Computed values

[r²SCAN with half a core hole] Ga-Zn-O in the amorphous phase (Ga:Zn at. ratio 5:1), O atom (of a hydroxyl; neighbours Ga at 2.03 Å (which has 4 O), Ga at 2.10 Å (5 O), Zn at 2.36 Å (5 O); H at 0.981 Å; 0.98 Å from the defect) at interstitial H (charge +1; as a hydroxyl; nearest metals Ga at 2.4 Å, Ga at 2.4 Å, Ga at 2.5 Å, Ga at 2.9 Å and Zn at 3.1 Å), broadening = 1 eV, energy calibrated to expt. ZnO peak (remark: not checked against measurements; a learned potential made the glass): peak cross-section of the O K-edge absorption (1st of 2 peaks) = 1.00 Mb, peak cross-section of the O K-edge absorption (2nd of 2 peaks) = 1.37 Mb
[r²SCAN+rVV10 with HSE06 band edges] tetragonal ordered Mg0.5Zn0.5Se (P-4m2, tetragonal), interstitial arsenic atom, alloy with ordered site occupancies, growth conditions best suited to forming the defect, μ_As − μ_As(elemental) = 0 eV (remark: a lower state may be missing; the guest may have taken a host atom's site; an unsure finite-size correction; not checked against measurements): formation energy with Fermi level at valence band top (charge +3) = 0.31 eV
[LC-ωPBE-D3(BJ)/SMD//B3LYP-D4] aqueous cleavage of the Si-O bond of Si(NH2)3-OSiH3 (a cluster model of silicon oxynitride) by HO2⁻ (keeping its O-O bond), 3 additional explicit water molecules, 1 M etchant, associative mechanism (remark: this method missed its lab check; the change with temperature is unreliable; probably overstates the barrier, as another protonated group would leave first): log10 of the Eyring rate per bond in s⁻¹ (80 °C, 1 mol/L of etchant) = 2.4
[r²SCAN+rVV10 + transition-state theory with a kT/h prefactor] a Ga dangling bond (backed by three N) near the interface of Al2O3 on Al0.25Ga0.75N(0001), 0.9 Å into the Al0.25Ga0.75N from interface 1, the Ga face, (0001), of Al0.25Ga0.75N against Al2O3, total charge 0, reaction: among the atoms of Ga-F + H2O, a step that breaks Ga-F, O-Al, Al-F and O-H and forms O-H, Al-O and Al-F (remark: one path at one site in one model; a more direct path may be much lower; the reactants have a lower arrangement; not checked against measurements): log10 of the zero-point-corrected forward rate per second (at 125 °C) = 2.6, log10 of the zero-point-corrected forward rate per second (at 400 °C) = 7.0
[HSE06 ΔSCF on r²SCAN+rVV10 geometries] fluorinated wurtzite ZnO(10-10) slab, 11.9 F per nm², surface Zn atom (bonded to F, and to C of the adsorbate; 0.4 Å above the adsorbate-free surface's top heavy atom) beside reacted GaMe3 (split into C2H6Ga (on F and O) and CH3 (on Zn)), coverage = 0.75/nm2 (remark: its lab check passed, but had no case like this; the surface is metastable, as it has a lower form; its calibration, in a metal, may not carry over; other products may be lower): core-level Zn 2p3/2 binding energy (from the vacuum level of the adsorbate-free surface, calibrated to one measured line) = 1029.41 eV
[r²SCAN] interstitial Si near the interface of SiO2 on Si(001) (model 3), 5.4 Å into the Si from interface 1, bonded to 4 Si at charge +2, bonded to 4 Si at charge -1 (remark: one site in one model; the defect moves or rebonds away from this site; its depth differs with its charge; the same calculation in HSE06 missed its lab check): effective correlation energy U (charge +1) = 0.00 eV, effective correlation energy U (charge 0) = 0.60 eV
[r²SCAN-D4/SMD//B3LYP-D4] cleavage of the Ge–O bond by H2O2 (O–O bond retained) in water for the Ge(OGeH3)2(OH)-OGeH3 cluster model of GeO2, 3 additional explicit water molecules, 1 M etchant, associative mechanism (remark: this method missed its lab check; the change with temperature is unreliable): log10 of the Eyring rate per bond in s⁻¹ (80 °C, 1 mol/L of etchant) = 4.7
[RPBE//r²SCAN+rVV10] Ge(110) capped by a monolayer of H, one on each topmost Ge, etch step Br2(g) → Br (on a further H) + Br (on the site's own Ge and its neighbour Ge), with the surface's Ge-Ge (the named bond) and Ge-Ge and Ge-H parted, which frees HBr (the first reaction of Br2 near the Ge-Ge back bond of (*Ge)(*GeH)GeBr2; once the site has reacted with 1 HBr), cell area 1.36 nm² (remark: not checked against measurements): adsorption energy before reaction (negative if bound) = 0.00 eV, reaction energy (from the separated reactants to the product) = -0.87 eV